RbHfF5 (Cmce) | DFT-r2SCAN | ΔH_f -3.89 eV atom⁻¹
La2FeGaO6 (No. 14) | r2SCAN+U | ΔH_f -2.94 eV atom⁻¹
Sr3HgGa8(SeO3)16 (P1) | DFT-HSE06 | ΔH_f -1.28 eV atom⁻¹
SrTeS3 (Pna21) | r2SCAN+rVV10 | ΔH_f -1.01 eV atom⁻¹
Rh3InSnSe2 (No. 166) | r2SCAN+rVV10 | ΔH_f -0.53 eV atom⁻¹
LiBiSn3Te5 (R3m) | r2SCAN+rVV10 | ΔH_f -0.41 eV atom⁻¹
VSe2Br2 (No. 2) | r2SCAN+rVV10 | ΔH_f -0.74 eV atom⁻¹
Sr15BiGe16O48 (No. 107) | DFT-r2SCAN | ΔH_f -2.37 eV atom⁻¹
Dy5Se7 (No. 12) | r2SCAN+rVV10 | ΔH_f -2.19 eV atom⁻¹
Mg2RhIn5 (P4/mmm) | DFT-r2SCAN | ΔH_f -0.17 eV atom⁻¹
Hf2NbC3 (Pnma) | DFT-r2SCAN | ΔH_f -0.95 eV atom⁻¹
perovskite DyVO3 | r2SCAN+U | ΔH_f -3.32 eV atom⁻¹
Ge4TeSe3 (No. 31) | HSEsol | ΔH_f -0.14 eV atom⁻¹
TaGa (Cmcm) | DFT-r2SCAN | ΔH_f -0.26 eV atom⁻¹
Ba3ScN3 (P63/m) | DFT-r2SCAN | ΔH_f -0.77 eV atom⁻¹
Ag7CuGe4Se4S8 (No. 1) | r2SCANh | ΔH_f -0.32 eV atom⁻¹